Simulation summary

We ran PBEsol on HfO₈Sn₃ (space group C222) and found that its volume is 14 A^3/atom. We ran PBEsol on GaAl4P5 (space group Imm2) (at 0.5 GPa) and found that its static relative permittivity is 11. We ran LAK on BiCa₂NbO₆ (space group P4/mmm) (remark: doubtful) and found that its mean density of states in a window of roughly ±0.2 eV centred on EF is 0.132 states/eV per atom. We ran optB86b-vdW on monoclinic AlNbO4 (space group C2/m) (+3% biaxial strain in the (100) plane) (remark: doubtful) and found that its directional harmonic mean hole mass ⟨1/mh*⟩⁻¹ is 3.443 m0.